First-principles data

* hexagonal La2O3 in P-3m1, Y on La's site next to a vacancy of O, charge -1, spin 1/2, on the O site with 6 La at a mean 2.73 Å, about C1 symmetry, nucleus: La with 7 O at 2.31 to 2.77 Å, 3.96 Å from the atom with the most spin: PBEsol on HSE06 geometries (remark: this charge is never the stable one; the defect's images may have set the spin's place; the isotropic part lacks core polarization) isotropic ¹³⁹La hyperfine coupling a 13.4 MHz, axial ¹³⁹La hyperfine coupling b (A∥ = a + 2b) 0.35 MHz